| compound | symmetry | system | functional | result |
|---|---|---|---|---|
| AuFeOS | R3m | +2.4% biaxial strain in the (0001) plane, other dimensions held | rev-vdW-DF2 | average nearest-neighbor distance ⟨d_NN⟩ 2.264 angstrom; shortest center-to-vertex distance in the Fe coordination polyhedron 1.940 angstrom; largest Fe–ligand distance in the first coordination shell 1.940 angstrom |
| HfSeTe | P-6m2, No. 187 | lattice fixed to that of MoSeTe | rev-vdW-DF2 | average nearest-neighbor distance ⟨d_NN⟩ 2.753 angstrom; average of the 6 shortest interatomic distances from the Hf site 2.753 angstrom |